DFT results

When rhombohedral CuScAl<sub>4</sub>O<sub>8</sub> (R3m, rhombohedral) is calculated with RPA@r2SCAN, the E<sub>f</sub> is -3.04 eV atom⁻¹.
When cubic ZrZnCu<sub>4</sub> (F-43m, cubic) is calculated with OFR2, the E<sub>f</sub> is -0.17 eV atom⁻¹.
We ran r²SCAN on Ca3TaN3 (Cmcm) and found that its E<sub>f</sub> is -1.25 eV atom⁻¹.
When BaSrZnGe (Amm2) is calculated with HSE, the E<sub>f</sub> is -0.41 eV atom⁻¹.
When trigonal RuNi (P3m1, trigonal) is calculated with r²SCAN, the E<sub>f</sub> is 0.19 eV atom⁻¹.
When cubic V<sub>6</sub>RuCo (Pm-3, cubic) is calculated with GGA-PBEsol, the E<sub>f</sub> is -0.23 eV atom⁻¹.
We ran GGA-PBEsol on rhombohedral K<sub>2</sub>TlAsBr<sub>6</sub> (R3, rhombohedral) and found that its E<sub>f</sub> is -1.16 eV atom⁻¹.
We ran LDA on orthorhombic SrGa<sub>2</sub>O<sub>4</sub> (Pnma, orthorhombic) (remark: doubtful: it includes the strain energy of another functional's geometry) and found that its E<sub>f</sub> is -2.50 eV atom⁻¹.
We ran HSE on tetragonal Sr<sub>2</sub>AuO<sub>4</sub> (I4/mmm, tetragonal) and found that its E<sub>f</sub> is -1.55 eV atom⁻¹.
We ran SevenNet-0 (machine-learned potential) on Cu2CdSnS2Se2 (Fmm2) and found that its E<sub>f</sub> is -0.40 eV atom⁻¹.
We ran HSE on rhombohedral AgTaO<sub>3</sub> (R-3c, rhombohedral) and found that its E<sub>f</sub> is -2.12 eV atom⁻¹.
When rhombohedral SnCd<sub>4</sub>SeTe<sub>4</sub> (R3m, rhombohedral) is calculated with r²SCAN, the E<sub>f</sub> is -0.47 eV atom⁻¹.